Calculated properties

ordered Sc<sub>0.25</sub>Ga<sub>0.75</sub>N (Pm-3m) | SevenNet-l3i5 (machine-learned potential) | enthalpy of mixing ΔH<sub>mix</sub> from the Fm-3m end members ScN and GaN: 12.39 meV per atom
ScGaN2 (P4/mmm) | SevenNet-l3i5 (machine-learned potential) | enthalpy of mixing ΔH<sub>mix</sub> from the Fm-3m end members ScN and GaN: 15.21 meV per atom